{"formula": "hydroxylated (101) surface of α-cristobalite SiO₂, 4.9 OH nm⁻², all single silanols", "case": "reaction O-Cu(dmap)* + H2O → O-Cu(OH)* + Hdmap (co-reactant's ligand exchange; following O-H* + Cu(dmap)2 → O-Cu(dmap)* + Hdmap; the grafted Cu is bonded to one O and one OH of the surface; dmap = 1-dimethylamino-2-propoxo), surface supercell of 1.63 nm²", "xc": "r2SCAN+rVV10", "remark": "the reference surface relaxed to a lower form", "r(Cu-O), bond formed, in the product geometry [Å]": 1.82}